DFT results

Al4InPt3Sr2 (space group P-4m2) by r²SCAN => unscreened Drude ħω_p 4.79 eV, minimum unscreened ħω_p over polarizations 2.97 eV, position of the lowest plasmon resonance 13.78 eV, localized surface plasmon resonance quality factor −ε1/ε2 at 633 nm 0.66, solar absorptance at zero transmittance 33 %, fraction of daylight transmitted by a 10-nm-thick film 31 %
Sr2Sn(Se4)(OH)6·6H2O (space group P-1) by r2SCAN+rVV10 shifted to the HSE06 gap => refractive index along c* at a wavelength of 589 nm 1.77, index of refraction at 589 nm along a principal axis tilted 30° from a 1.93, refractive index at 589 nm in a direction 50° from the b axis 2.33
Er2DyNa3S6 (space group C2/m) by r2SCAN shifted to the HSE06 gap => refractive index along c* at a wavelength of 589 nm 2.22, na(589 nm) 2.36, RI at 589 nm (along b) 2.36
Sc6Sb3AsSe2 (space group C2/m) by r²SCAN => L* value 67, a* coordinate in CIELAB color space 0.00, b* -4, C*ab 4
TiMnSe3 (space group P21/m) by r2SCAN+rVV10 => density of states effective mass of holes 2.0 m_0, valence band effective density of states Nv at 300 K 7.2e+19 cm^-3, energy offset ΔE to the next same-spin valence band 0.13 eV
ordered SrGe0.25Si0.75 (space group Pmm2) by r²SCAN => interband ε2 at 0.5 eV 11, interband ε2 at 0.75 eV 10, interband ε2 at 1 eV 13, interband ε2 at 1.25 eV 6.1, interband ε2 at 1.5 eV 5.4, interband ε2 at 2 eV 8.0
AuK4ICl2 (space group P2/m) by r2SCAN+rVV10 => Vzz(I) -3.51 ×10²¹ V/m², asymmetry parameter of the electric field gradient at I 0.95, magnitude of e²qQ/h at the I site 58.3 MHz, highest zero-field quadrupole resonance frequency of the I nuclei 15.5 MHz
Ti5PtBa6O18 (space group P3m1) by r²SCAN => valence-band separation Ev1 − Ev2 0.02 eV
C5H4OS3 (space group P21/c) by r2SCAN+rVV10 => average atomic basin volume of carbon from Bader analysis 8.8 Å3, average atomic basin volume of hydrogen from Bader analysis 5.6 Å3, average atomic basin volume of oxygen from Bader analysis 17.8 Å3, average atomic basin volume of sulfur from Bader analysis 24.1 Å3
Ta6W5Ge (space group Immm) by r²SCAN => electron occupation of the 5d subshell per tantalum atom 4.0, tantalum 5d band centre (filled states only, Fermi level at zero) -2.31 eV, electron occupation of the 5d subshell per tungsten atom 5.0, tungsten 5d band centre (filled states only, Fermi level at zero) -2.13 eV, electron occupation of the 4s subshell per germanium atom 1.3, germanium 4s band centre (filled states only, Fermi level at zero) -9.66 eV
C25H25BrO5 (space group P1) by r2SCAN+rVV10 => C44 3.2 GPa, C55 6.1 GPa, C66 2.9 GPa, C14 1.7 GPa, C15 2.6 GPa, C16 1.4 GPa
InAs2Se6 (space group C2/c) by r2SCAN+rVV10 => electron occupation of the 4p subshell per selenium atom 4.3, selenium 4p band centre (filled states only, Fermi level at zero) -2.85 eV
C16H8BrClF3NO (space group P-1) by r2SCAN+rVV10 => nearest-neighbour C–Br distance 1.87 angstrom
Ta2Ba4O9 (space group P-3c1) by r²SCAN => G-modulus 26.5 GPa, Young's modulus (Y) 72.0 GPa, ν 0.36, crystallographic density Dx 6.76 g/cm^3, modulus of hydrostatic compression 78.1 GPa, universal anisotropy factor AU 1.9
Ir2MgSi (space group P4/mmm) by r²SCAN => calculated Eg 0.00 eV
InCo4La7Ge12 (space group P4/m) by r²SCAN => mean Bader effective charge QB of La 1.41 e, mean Bader effective charge QB of Co -0.33 e, mean Bader effective charge QB of In -0.47 e, mean Bader effective charge QB of Ge -0.67 e
zinc selenate (space group Pnma) by r²SCAN => me* 0.44 m_0
KAuI3 (space group P21/c) by r2SCAN + spin-orbit coupling => bandgap (r2SCAN, SOC included) 0.41 eV
NiFeLaAs2 (space group I-4m2) by r²SCAN (remark: metallic, and in good metals electrons carry most of the heat) => Pugh ratio (K/G) 2.36, speed of sound (longitudinal) 4.48 km s⁻¹, transverse elastic wave velocity vt 2.33 km s⁻¹, average elastic wave velocity vm 2.61 km s⁻¹, Debye temperature 295 K, minimum lattice thermal conductivity 0.74 W m-1 K-1
Cr3Te2S2 (space group C2/m) by HSE06 => calculated Eg 0.00 eV
Cu12Ga3Ge (space group P4/mmm) by r²SCAN => K0 147 GPa
SrPtGa (space group P63/mmc) by r²SCAN => L* value 78, a* coordinate in CIELAB color space -6, b* 0.00, C*ab 6
Zn12RuMg6 (space group R-3) by r²SCAN => R at λ = 450 nm 69 %, R at λ = 550 nm 72 %, R at λ = 633 nm 73 %, R at λ = 650 nm 73 %
Nd3AgSiS7 (space group P63) by r²SCAN => effective mass of electrons in the (001) plane 1.5 m_0, effective mass of electrons along the crystallographic c axis 0.59 m_0